Calculated properties

With PET-OMAD-S (machine-learned potential), we obtain for Ba2YNbO6 (space group Fm-3m) a lowest q = 0 optical phonon frequency ν_opt (minus sign if imaginary) of -89.56 cm⁻¹.

With PET-OMat-S (machine-learned potential), we obtain for CoRhNiAg (space group Cmm2) a lowest q = 0 optical phonon frequency ν_opt (minus sign if imaginary) of -127.1 cm⁻¹.

Calculations on tungsten bronze K2LaNb5O15 (-2.4% (001) biaxial strain) with r2SCAN yield a lowest q = 0 optical phonon frequency ν_opt (minus sign if imaginary) of -251.4 cm⁻¹, a mean clamped-ion dielectric constant of 5.421, a direction-averaged n(0) of 2.328 and a Δn (n_e − n_o) of 0.070.

With PET-OMat-S (machine-learned potential), we obtain for Mn3Ir2PdNi6 (space group Pmm2) a lowest q = 0 optical phonon frequency ν_opt (minus sign if imaginary) of 87.64 cm⁻¹.

Calculations on Zr2HgAl (space group P4/mmm) with PBEsol yield a lowest q = 0 optical phonon frequency ν_opt (minus sign if imaginary) of 85.89 cm⁻¹.

Calculations on MoAu7 (space group P-6m2) with EAM (force field) yield a lowest q = 0 optical phonon frequency ν_opt (minus sign if imaginary) of 48.20 cm⁻¹.

Calculations on Ba2TlVO6 (space group R-3) with r2SCAN (remark: doubtful) yield a lowest q = 0 optical phonon frequency ν_opt (minus sign if imaginary) of 37.44 cm⁻¹, a mean clamped-ion dielectric constant of 6.346 and a direction-averaged n(0) of 2.519.

With EAM (force field), we obtain for CoPt5 (space group Cmmm) a lowest q = 0 optical phonon frequency ν_opt (minus sign if imaginary) of 91.70 cm⁻¹.

Calculations on Sb8Se9 (space group R-3m) with rev-vdW-DF2 yield a lowest q = 0 optical phonon frequency ν_opt (minus sign if imaginary) of 17.92 cm⁻¹.

Calculations on Mo2RuCo (space group P4/mmm) with MACE-MPA-0 (machine-learned potential) yield a lowest q = 0 optical phonon frequency ν_opt (minus sign if imaginary) of 108.4 cm⁻¹.

With GFN1-xTB (tight binding), we obtain for InB4N5 (space group I-4) a lowest q = 0 optical phonon frequency ν_opt (minus sign if imaginary) of 231.0 cm⁻¹.

With PET-MAD-S 1.6 (machine-learned potential), we obtain for BaAgPb6 (space group P4/mmm) a lowest q = 0 optical phonon frequency ν_opt (minus sign if imaginary) of 22.01 cm⁻¹.

Calculations on InAlS3 (space group P63/mmc) (-2% (10-10) biaxial strain) with PBEsol yield a lowest q = 0 optical phonon frequency ν_opt (minus sign if imaginary) of 47.21 cm⁻¹.

With PBEsol, we obtain for CaCoF6 (space group R-3m) (remark: doubtful) a lowest q = 0 optical phonon frequency ν_opt (minus sign if imaginary) of -39.37 cm⁻¹.

With PET-OMat-S (machine-learned potential), we obtain for Y3ZrAs4 (space group Cmmm) a lowest q = 0 optical phonon frequency ν_opt (minus sign if imaginary) of 91.68 cm⁻¹.

With MACE-MPA-0 (machine-learned potential), we obtain for Y3MnAl3Pb2 (space group P-62m) a lowest q = 0 optical phonon frequency ν_opt (minus sign if imaginary) of 76.31 cm⁻¹.